First-principles data

At the GFN1-xTB (tight binding) level, Cl substituting for S in Pt3SSe5 [P3m1] (1 in 4) shows a density of states within about 0.4 eV of the Fermi level of 0.357 states/eV per atom.